{"compound": "ordered BaPdSi₀.₅Ge₂.₅", "space_group": "Amm2", "system": "+3.6% shear, axes [010] and [100]", "method": "HSE06", "N(E) within ~0.2 eV of EF [states/eV per atom]": 0.305, "shearing stress [GPa]": 0.909}
{"compound": "TaZrS3Te", "space_group": "P3m1", "method": "HSE06+D3(BJ)", "N(E) within ~0.2 eV of EF [states/eV per atom]": 0.393, "Hill-averaged shear modulus GH [GPa]": 25.34, "isotropic Young's modulus in the Voigt–Reuss–Hill (VRH) scheme [GPa]": 66.17, "elastic stiffness coefficient c11 [GPa]": 159.6, "elastic stiffness coefficient c12 [GPa]": 62.99, "elastic stiffness coefficient c13 [GPa]": 12.94}
{"compound": "HfPb₂", "space_group": "Cmcm", "method": "TM", "N(E) within ~0.2 eV of EF [states/eV per atom]": 0.390}
{"compound": "Ti₃Si", "space_group": "Pm3̄m", "method": "HSEsol", "remark": "doubtful: the average over energy may be far from the value at the Fermi level itself, and can even change the other way", "N(E) within ~0.2 eV of EF [states/eV per atom]": 0.782}
{"compound": "ordered Hf₀.₂₅Zr₀.₂₅Ti₀.₅N", "space_group": "Pmmm", "method": "HSE06", "N(E) within ~0.2 eV of EF [states/eV per atom]": 0.325}
{"compound": "MoCo₂Au₂", "space_group": "P3̄m1", "method": "OFR2", "N(E) within ~0.2 eV of EF [states/eV per atom]": 0.868, "electron spin polarization in an energy window around EF [%]": -29.14, "maximum local spin moment [μ_B]": 1.398}
{"compound": "V₂SiSb₃", "space_group": "P4̄m2", "method": "HSE06", "N(E) within ~0.2 eV of EF [states/eV per atom]": 0.310}
{"compound": "CsBC", "space_group": "P63/mmc", "method": "WC", "N(E) within ~0.2 eV of EF [states/eV per atom]": 0.088}